Computed values

r²SCAN+D3(BJ) predicts that AsB₃Ga₂N₄ (space group Imm2, No. 44) has a density of 4.899 g cm⁻³, a mean nearest-neighbor separation of 1.697 Å, a lattice constant a of 2.650 Å, a unit cell dimension b of 2.815 Å, a lattice parameter c of 27.52 Å and a d_avg (Ga site to first-shell neighbours) of 1.918 Å.
r²SCAN predicts that PbV₃ (space group Cmcm, No. 63) has a density of 9.364 g cm⁻³, a mean nearest-neighbor separation of 2.514 Å, a lattice constant a of 6.015 Å, a unit cell dimension b of 9.571 Å, a lattice parameter c of 4.436 Å and a mean Pb-site bond distance (CN = 14) of 3.033 Å.
HSE06 predicts that Ba3CaO4 (space group Cmmm) has a density of 5.541 g cm⁻³, a mean nearest-neighbor separation of 2.618 Å, a lattice constant a of 7.602 Å, a unit cell dimension b of 10.71 Å, a lattice parameter c of 3.800 Å and a mean Ca-site bond distance (CN = 6) of 2.587 Å.
HSE06 gives Al₂AsGa₂Sb₃ (space group Fmm2, No. 42) (Amm2 site ordering) a density of 4.791 g cm⁻³, a mean nearest-neighbor separation of 2.550 Å, a lattice constant a of 8.538 Å, a unit cell dimension b of 8.538 Å and a lattice parameter c of 12.05 Å.
PBEsol gives Ba4SiBr4 (space group C2/m) a density of 3.944 g cm⁻³, a mean nearest-neighbor separation of 3.227 Å, a lattice constant a of 15.94 Å, a unit cell dimension b of 4.752 Å, a lattice parameter c of 11.60 Å and an interaxial angle β in the conventional cell of 120.7 deg.
r²SCAN predicts that MnCo2Ge (space group Fm-3m) (+1.6% biaxial strain in the (001) plane) has a density of 8.734 g cm⁻³, a mean nearest-neighbor separation of 2.475 Å, a shortest Ge–neighbor distance in the first coordination shell of 2.475 Å, a longest Ge–neighbour distance in the first coordination sphere of 2.475 Å and an out-of-plane strain normal to (001) of -1.664 %.
r²SCAN predicts that C₂Mo₃N₂Nb (space group R3̄m, No. 166) has a density of 8.538 g cm⁻³, a mean nearest-neighbor separation of 2.146 Å, a lattice constant a of 3.045 Å, a lattice parameter c of 31.45 Å and a mean Mo-site bond distance (CN = 6) of 2.190 Å.
r²SCAN predicts that GaAlN2 (space group Pmm2) has a density of 4.745 g cm⁻³, a mean nearest-neighbor separation of 1.910 Å, a lattice constant a of 3.140 Å, a unit cell dimension b of 3.140 Å, a lattice parameter c of 13.28 Å and a mean N-site bond distance (CN = 4) of 1.921 Å.